## KAlO3 (P4mm, #99)
HSE06 hybrid DFT results
average volume per atom: 14.0 Å³ per atom

## Sr2AgSb (R-3m, #166)
DFT (PBEsol) results
min. optical phonon freq. at Γ (imag. as negative): 60.81 1/cm

## BaPtInSn2 (Imm2, #44)
HSE06 hybrid DFT results
min. optical phonon freq. at Γ (imag. as negative): 48.57 1/cm

## PdAgZn (I4mm, #107)
HSE12s results
remark: doubtful: it relaxed to a cell whose proportions differ from the given one's by over 8%; without LO-TO splitting
highest Γ-point phonon frequency: 176 1/cm